DFT results

| crystal | symmetry | system | method | calculated band gap [eV] |
|---|---|---|---|---|
| LiIrS2 | R-3m | - | DFT-HSE06 | 2.13 |
| CO2 | P4_2/mnm, No. 136 | pressurized to 4 GPa | TM | 6.67 |